Computed values

- Pb$_5$Ge$_3$O$_8$ (No. 8): rev-vdW-DF2 average Pb-site bond length (4 nearest neighbors) 2.422 Å
- Ba$_2$HfZrO$_6$ (No. 225): LDA formation energy from the elements -3.7 eV atom⁻¹